cubic BP(110) with an α-MoB(001) overlayer
functional: r2SCAN+rVV10
remark: this method failed a lab check: work of separation
work per unit area to separate the interface into two free surfaces: 2.67 J/m^2

orthorhombic Ba2PdF6(100) with a monoclinic CuAl(001) overlayer
functional: r2SCAN+rVV10
remark: this method failed a lab check: work of separation
work per unit area to separate the interface into two free surfaces: 1.39 J/m^2

Cmcm V2B3(111) on I4/mmm Ba2ZrS4(101)
functional: r2SCAN+rVV10
remark: this method failed a lab check: work of separation
work per unit area to separate the interface into two free surfaces: 1.83 J/m^2

Fm-3m VN(100) on P63/mmc PtSb(10-10)
functional: r2SCAN+rVV10
work per unit area to separate the interface into two free surfaces: 0.869 J/m^2
closest atomic contact across the interface: 2.66 Å
CPD: -0.983 eV

thortveitite-type Lu2Si2O7(110) with a hexagonal MoS2(0001) overlayer
functional: r2SCAN+rVV10
work per unit area to separate the interface into two free surfaces: 0.346 J/m^2
closest atomic contact across the interface: 2.84 Å
interface dipole barrier: -0.126 eV

tetragonal InGaP2(100) [zincblende (110)] with a tetragonal FePt(001) overlayer, coincidence cell 3
functional: r2SCAN+rVV10
remark: this method failed a lab check: work of separation
work per unit area to separate the interface into two free surfaces: 2.61 J/m^2

cubic LaPb3(100) with a β-W(100) overlayer
functional: r2SCAN+rVV10
work per unit area to separate the interface into two free surfaces: 3.13 J/m^2
closest atomic contact across the interface: 2.93 Å
CPD: 1.86 eV

cuprite Cu2O(110) with a marcasite-type OsSb2(010) overlayer
functional: r2SCAN+rVV10
work per unit area to separate the interface into two free surfaces: 1.18 J/m^2
closest atomic contact across the interface: 2.21 Å
interface dipole barrier: 0.379 eV

cubic VH2(110) with an orthorhombic Nb2B3(111) overlayer
functional: r2SCAN+rVV10
work per unit area to separate the interface into two free surfaces: 3.16 J/m^2
closest atomic contact across the interface: 1.63 Å
CPD: 0.334 eV

cubic K2SnCl6(111) with a cubic Ir(111) overlayer
functional: r2SCAN+rVV10
remark: this method failed a lab check: work of separation
work per unit area to separate the interface into two free surfaces: 0.398 J/m^2

Ia-3 Ho2O3(110) on P42/nmc HfO2(100)
functional: r2SCAN+rVV10
work per unit area to separate the interface into two free surfaces: 3.27 J/m^2
closest atomic contact across the interface: 2.08 Å
interface dipole barrier: -1.16 eV

rhombohedral YOF(0001) with a triclinic CaGe2O5(100) overlayer
functional: r2SCAN+rVV10
work per unit area to separate the interface into two free surfaces: 0.754 J/m^2
closest atomic contact across the interface: 2.25 Å
interface dipole barrier: 0.483 eV